Pb8S6SeTe (space group P2/m), Sn substituting for Pb (site 3 of 4), 1 in 16 by N12 -> calculated largest energy gap near the Fermi level 0.302 eV, calculated energy separation between the highest filled and lowest empty states 0.302 eV
ZnAlAsS (space group R3m) by DFT-LDA -> calculated largest energy gap near the Fermi level 1.107 eV, calculated energy separation between the highest filled and lowest empty states 1.107 eV